## Li₂SrSiO₄ [P3₁21]
r²SCAN, of the electrons alone, at long wavelengths results
optical refractive index: 1.681
birefringence: 0.005

## Li₂MgSb [Fm3̄m]
r2SCAN results
ΔEf: -0.42 eV atom⁻¹

## Rb₃Tl₂Cl₅ [P4/mmm]
r2SCAN results
electronic contribution to the dielectric constant from r2SCAN: 3.39

## Ba₂N₂Te [C2/m]
r²SCAN+D3 results
plasma energy (minimum over polarisation directions): 0.43 eV
planar-surface αs: 70 %

## BaLa₇Bi₈ [R3̄m]
r²SCAN+rVV10 results
ΔEf: -1.25 eV atom⁻¹

## YInTe3 [R3m]
optB86b-vdW results
density: 5.45 g cm⁻³
decomposition energy ΔEd (compound minus competing phases): 29 meV atom⁻¹

## K3SrNiGe [P4/nmm]
r2SCAN results
mean imaginary relative permittivity ε″ due to interband transitions in the 800–2500 nm range: 11.3
average C_abs/V of a small sphere in water (λ = 700–1350 nm): 17.7 μm² per μm³
average C_abs/V of a small sphere in water (λ = 400–700 nm): 68.6 μm² per μm³

## Ba₂PdH₆ [Fmmm]
r2SCAN results
ΔEf: -0.53 eV atom⁻¹

## NaAgF₄ [I4/mcm]
r2SCAN results
computed energy band gap: 1.83 eV

## Rb₂KPtH₃ [P4/mmm]
r²SCAN+rVV10 results
magnetization M: 0.00 μB/atom

## Mg₃TeO₆ [R3]
HSE06 results
computed min. direct gap: 5.15 eV
computed band gap with SOC: 5.04 eV

## Ba₃CaBr₈ [P4̄3m]
r2SCAN results
atomic volume: 37.0 Å³ per atom